Computed values

binary-encounter-Bethe (BEB) theory on G0W0 levels//ωB97X-D3(BJ) run on gaseous Ph, name: phenyl radical (remark: not checked against measurements) finished: total electron-impact ionization cross section Q_ion(10 eV) = 0.178 Å², total electron-impact ionization cross section Q_ion(12 eV) = 0.942 Å², total electron-impact ionization cross section Q_ion(15 eV) = 2.37 Å², total electron-impact ionization cross section Q_ion(20 eV) = 5.26 Å², total electron-impact ionization cross section Q_ion(30 eV) = 9.59 Å², total electron-impact ionization cross section Q_ion(50 eV) = 13.1 Å²
binary-encounter-Bethe (BEB) theory on G0W0 levels//ωB97X-D3(BJ) run on gaseous Sb(NEtMe)2(OH), name: bis(ethylmethylamido)(hydroxo)antimony (remark: not checked against measurements) finished: total electron-impact ionization cross section Q_ion(10 eV) = 0.601 Å², total electron-impact ionization cross section Q_ion(12 eV) = 1.64 Å², total electron-impact ionization cross section Q_ion(15 eV) = 4.54 Å², total electron-impact ionization cross section Q_ion(20 eV) = 11.0 Å², total electron-impact ionization cross section Q_ion(30 eV) = 20.4 Å², total electron-impact ionization cross section Q_ion(50 eV) = 28.0 Å²
binary-encounter-Bethe (BEB) theory on G0W0 levels//ωB97X-D3(BJ) run on gaseous AsH2Ph, name: phenylarsine (remark: not checked against measurements) finished: total electron-impact ionization cross section Q_ion(10 eV) = 0.281 Å², total electron-impact ionization cross section Q_ion(12 eV) = 1.39 Å², total electron-impact ionization cross section Q_ion(15 eV) = 3.78 Å², total electron-impact ionization cross section Q_ion(20 eV) = 8.03 Å², total electron-impact ionization cross section Q_ion(30 eV) = 14.0 Å², total electron-impact ionization cross section Q_ion(50 eV) = 18.3 Å²
binary-encounter-Bethe (BEB) theory on G0W0 levels//ωB97X-D3(BJ) run on gaseous Sc(SiMe3)Cl2, name: dichloro(trimethylsilyl)scandium (remark: not checked against measurements) finished: total electron-impact ionization cross section Q_ion(10 eV) = 0.374 Å², total electron-impact ionization cross section Q_ion(12 eV) = 1.11 Å², total electron-impact ionization cross section Q_ion(15 eV) = 4.33 Å², total electron-impact ionization cross section Q_ion(20 eV) = 10.4 Å², total electron-impact ionization cross section Q_ion(30 eV) = 18.1 Å², total electron-impact ionization cross section Q_ion(50 eV) = 23.7 Å²
binary-encounter-Bethe (BEB) theory on G0W0 levels//ωB97X-D3(BJ) run on gaseous Te(NH2), name: amidotellurium (remark: not checked against measurements) finished: total electron-impact ionization cross section Q_ion(10 eV) = 0.830 Å², total electron-impact ionization cross section Q_ion(12 eV) = 1.81 Å², total electron-impact ionization cross section Q_ion(15 eV) = 3.24 Å², total electron-impact ionization cross section Q_ion(20 eV) = 5.11 Å², total electron-impact ionization cross section Q_ion(30 eV) = 7.37 Å², total electron-impact ionization cross section Q_ion(50 eV) = 8.66 Å²
binary-encounter-Bethe (BEB) theory on G0W0 levels//ωB97X-D3(BJ) run on gaseous SnMe(SiH3), name: methyl(silyl)tin (remark: not checked against measurements) finished: total electron-impact ionization cross section Q_ion(10 eV) = 0.781 Å², total electron-impact ionization cross section Q_ion(12 eV) = 1.83 Å², total electron-impact ionization cross section Q_ion(15 eV) = 3.90 Å², total electron-impact ionization cross section Q_ion(20 eV) = 7.33 Å², total electron-impact ionization cross section Q_ion(30 eV) = 11.3 Å², total electron-impact ionization cross section Q_ion(50 eV) = 13.3 Å²
binary-encounter-Bethe (BEB) theory on Hartree-Fock orbitals with an ωB97M-V threshold run on gaseous TeCl(OtBu), name: (tert-butoxo)chlorotellurium (remark: not checked against measurements) finished: total electron-impact ionization cross section Q_ion(10 eV) = 0.518 Å², total electron-impact ionization cross section Q_ion(12 eV) = 1.09 Å², total electron-impact ionization cross section Q_ion(15 eV) = 2.82 Å², total electron-impact ionization cross section Q_ion(20 eV) = 7.03 Å², total electron-impact ionization cross section Q_ion(30 eV) = 13.2 Å², total electron-impact ionization cross section Q_ion(50 eV) = 18.2 Å²
binary-encounter-Bethe (BEB) theory on G0W0 levels//ωB97X-D3(BJ) run on gaseous Ge(OH)(OtBu), name: (tert-butoxo)(hydroxo)germanium (remark: not checked against measurements) finished: total electron-impact ionization cross section Q_ion(10 eV) = 0.0524 Å², total electron-impact ionization cross section Q_ion(12 eV) = 0.479 Å², total electron-impact ionization cross section Q_ion(15 eV) = 2.20 Å², total electron-impact ionization cross section Q_ion(20 eV) = 6.26 Å², total electron-impact ionization cross section Q_ion(30 eV) = 12.2 Å², total electron-impact ionization cross section Q_ion(50 eV) = 17.3 Å²
binary-encounter-Bethe (BEB) theory on Hartree-Fock orbitals with an ωB97M-V threshold run on gaseous TiHF2, name: difluorohydridotitanium (remark: not checked against measurements) finished: total electron-impact ionization cross section Q_ion(10 eV) = 0.0178 Å², total electron-impact ionization cross section Q_ion(12 eV) = 0.115 Å², total electron-impact ionization cross section Q_ion(15 eV) = 0.521 Å²
binary-encounter-Bethe (BEB) theory on G0W0 levels//ωB97X-D3(BJ) run on gaseous SbH2(iPr), name: dihydrido(isopropyl)antimony (remark: not checked against measurements) finished: total electron-impact ionization cross section Q_ion(10 eV) = 0.252 Å², total electron-impact ionization cross section Q_ion(12 eV) = 0.974 Å², total electron-impact ionization cross section Q_ion(15 eV) = 2.89 Å², total electron-impact ionization cross section Q_ion(20 eV) = 6.48 Å², total electron-impact ionization cross section Q_ion(30 eV) = 11.2 Å², total electron-impact ionization cross section Q_ion(50 eV) = 14.5 Å²